DFT results

polar o-phase (Pca21) ZrO₂ (011) film with 10 layers of metal ions and vacuum on both sides, bulk polarization along c, pristine surfaces, named by the polarization of the unrelaxed slab
functional: r²SCAN+rVV10
remark: not checked against measurements; the film left that phase as it relaxed, and what it became depends on the search
vertical distance from cation layer 1 to cation layer 2, counted from the surface with positive bound charge: 1.135 Å
vertical distance from cation layer 2 to cation layer 3, counted from the surface with positive bound charge: 2.503 Å
vertical distance from cation layer 3 to cation layer 4, counted from the surface with positive bound charge: 1.296 Å
vertical distance from cation layer 4 to cation layer 5, counted from the surface with positive bound charge: 2.373 Å
vertical distance from cation layer 5 to cation layer 6, counted from the surface with positive bound charge: 1.339 Å
vertical distance from cation layer 6 to cation layer 7, counted from the surface with positive bound charge: 2.372 Å